[r2SCAN+rVV10] Mo-Ir-Cu compound MoIr2Cu (space group P4/mmm): density of states within about 0.2 eV of the Fermi energy = 0.833 states/eV per atom, mean magnitude of the group velocity on the Fermi surface = 5.209 10⁵ m/s
[SG4] Pd (space group Fm-3m): density of states within about 0.2 eV of the Fermi energy = 2.204 states/eV per atom, mean magnitude of the group velocity on the Fermi surface = 2.971 10⁵ m/s, directionally averaged bare plasma frequency = 7.456 eV, (ρλ)_avg over directions = 4.078 10⁻¹⁶ Ω m² [lab value: plasma energy = 5.67 eV (from infrared Drude fit, optical)]
[MS-PBEl] TaV2Si6 (tantalum vanadium silicide) (space group C222): density of states within about 0.2 eV of the Fermi energy = 0.465 states/eV per atom
[LDA+SOC] α-ThSi2-type LaGe2 (space group I41/amd), +1.5% uniaxial strain along [001], other dimensions held (remark: doubtful): density of states within about 0.2 eV of the Fermi energy = 0.387 states/eV per atom